DFT results

the gas-phase dissociative electron attachment e⁻ + Sc(NMe2)2(OH) → Sc(NMe2)2⁻ + OH was studied in PBE0-D3(BJ)//ωB97X-D3(BJ) (remark: not checked against measurements), where its E$_{th}$ (thermochemical, 0 K) equals 4.87 eV. Within DFT-r2SCAN, an O atom (bonded to 3 Ga; 2.58 Å from the defect) at an O vacancy with two H 3.9 and 4.1 Å away (charge 0; as two H on metals; the missing O was bonded to 3 Ga; the metals nearest to the vacant site are Ga at 2.1 Å, Ga at 2.1 Å, Ga at 2.8 Å, Ga at 2.9 Å and Ga at 2.9 Å) in a-InGaO (In:Ga = 1:5) (remark: such values missed their lab check; a learned potential made the glass; includes a lasting rearrangement of the glass) is found to have a C_Q(¹⁷O) of 5.19 MHz and an electric-field-gradient (EFG) asymmetry η of 0.58.